Gallium-site palladium (Pd_{Ga}) in cubic GaAs (charge 0, spin 3/2, about Td symmetry, nucleus: As with 4 Ga at 2.45 to 2.46 Å, 6.18 Å from the atom with the most spin, mean of 12 alike) was studied in PBEsol on HSE06 geometries (remark: the ground state is unsure), where its quadrupole coupling constant e²qQ/h of ⁷⁵As equals 5.60 MHz and its atomic spin population (Voronoi partitioning) equals 0.034 electrons.